{"formula": "Sb substituting for Si at the (211) twin boundary in C11b MoSi2", "case": "one solute atom per 0.85 nm²", "xc": "DFT (r2SCAN)", "remark": "not checked against measurements", "segregation energy from a substitutional site in bulk MoSi2 (negative if bound) (most stable site) [eV]": -1.05}